First-principles data

At the r2SCAN meta-GGA level, AcRh$_{2}$Si$_{2}$ (P2$_{1}$/c) shows a magnetic moment of 0.00 μB/atom.
According to r²SCAN+rVV10, Zr2FeNiSb2 (I-42d) has a magnetic moment of 0.00 μB/atom.
According to r2SCAN meta-GGA, Ni$_{9}$CdInSnN$_{3}$ (R3m) has a magnetic moment of 0.00 μB/atom.
According to DFT (PBEsol), Ta$_{3}$AlSi$_{5}$ (C2) has a magnetic moment of 0.00 μB/atom.
At the r²SCAN+U level, Ni$_{16}$CrSi$_{7}$O$_{32}$ (Cm) shows a magnetic moment of 0.00 μB/atom.
At the r2SCAN meta-GGA level, Sc$_{3}$Bi$_{2}$N$_{2}$ (R$\bar{3}$m) shows a magnetic moment of 0.00 μB/atom.
At the r2SCAN meta-GGA level, Ir3Si5 (P21/c) shows a magnetic moment of 0.00 μB/atom.
According to HSE06 hybrid DFT, trirutile-type magnesium tantalate has a magnetic moment of 0.00 μB/atom.